DFT results

Formula; System; Theory; Remark; Isotropic HFCC of ²⁹Si [MHz]; ²⁹Si anisotropic HFCC A_aniso (A∥ = A_iso + 2A_aniso) [MHz]
elemental silicon; germanium–zinc complex (Ge_Si–Zn_Si), charge -1, spin 1/2, about Cs symmetry, nucleus: Si with 3 Si at 2.33 to 2.36 Å and 1 Zn at 2.35 Å, 3.88 Å from the atom with the most spin, mean of 2 alike; r²SCAN on HSE06 geometries; "sensitive to the k-mesh; the isotropic part lacks core polarization"; -12.9; -3.96